We ran optPBE-vdW on Na2ScSbSe2S2 (space group P2/m) and found that its volume is 23.5 Å³ per atom. When Hf2Zr6ON (space group Fm-3m) (+0.5% uniaxial strain along [110]) is calculated with SevenNet-0 (machine-learned potential), the energy relative to the unstrained cell is 0.160 meV/atom and the uniaxial stress, positive in tension is 0.555 GPa. We ran DFT (PBEsol) on tetragonal perovskite KNbO₃ (applied [110]–[001] shear of +5.4%) and found that its energy relative to the unstrained cell is 8.492 meV/atom and its shear stress is 4.388 GPa. We ran revTPSS on monoclinic K₂LaYO₄ (space group P2/m, #10) and found that its hole mass (harmonic mean over directions) is 1.193 m_e and its median energy of the optical transitions is 8.705 eV. When In2Al2PSb3 (space group P4mm) is calculated with hybrid DFT (HSE06), the computed band gap is 0.00 eV. We ran rev-vdW-DF2 on monoclinic S (space group P2₁/c, #14) (remark: doubtful) and found that its electron effective mass is 1.54 electron masses. We ran r2SCAN+D3(BJ) on monoclinic ZrSnSSe₃ (space group Cm, #8) (biaxially strained by +1.6% in the (100) plane) and found that its volume is 25.9 Å³ per atom. When 3R-MoS2 (space group R3m) is calculated with HSE06+D3, the computed band gap is 1.58 eV. When trigonal AgNa₂Cl₃ (space group P-3m1, #164) (fixed KNa₂Cl₃ cell) is calculated with DFT (r2SCAN), the elastic constant C33 is 33.24 GPa, the elastic constant C44 is 3.35 GPa, the Poisson's ratio (Hill average) is 0.389, the longitudinal speed of sound in a polycrystal is 2.831 km/s, the transverse speed of sound in a polycrystal is 1.209 km/s and the elastic Debye temperature is 139.7 K. We ran r2SCAN+D3(BJ) on monoclinic C₂N₂O₆S₂ (space group C2/c, #15) (under 1.5 GPa) and found that its computed band gap is 4.14 eV. When monoclinic SnPtSSe₃ (space group Pm, #6) is calculated with rVV10 (remark: doubtful: the gap is so narrow that the bands may be crossed or inverted), the computed band gap is 0.03 eV. We ran MACE-MPA-0 (machine-learned potential) on orthorhombic PtFeNi₄ (space group Pmmm, #47) and found that its volume is 12.0 Å³ per atom.